cubic indium(III) phosphide (F-43m, No. 216), tin-on-phosphorus substitution, -1 charge state, 1 × 10²⁰ defects per cm³, excluding phonon scattering by free carriers
functional: HSE06 (partly with r2SCAN force constants) + T-matrix and Boltzmann transport
remark: the same calculation in r2SCAN missed its lab check on dopants that give free carriers; the defect's scattering is probably a little low
thermal conductivity (lattice part, 200 K): 40.1 W/mK
thermal conductivity (lattice part, 400 K): 22.0 W/mK
thermal conductivity (lattice part, 600 K): 15.2 W/mK